Simulation summary

Calculations on δ-TaN with r2SCAN meta-GGA yield a strain at the best match to ZnO(0001) that keeps its symmetry of 4.1 %, a smallest cell that fits ZnO(0001) within 2% of 109 Å², a strain at the best simple match to ZnO(0001) that keeps its symmetry of 4.1 % and a strain at the best simple match to ZnO(0001) of 4.1 %.
Calculations on Co1 Ru7 (P-6m2, No. 187) with r2SCAN meta-GGA yield a strain at the best match to ZnO(0001) that keeps its symmetry of 4.4 %, a smallest cell that fits ZnO(0001) within 2% of 172 Å², a strain at the best simple match to ZnO(0001) that keeps its symmetry of 4.4 % and a strain at the best simple match to ZnO(0001) of 4.4 %.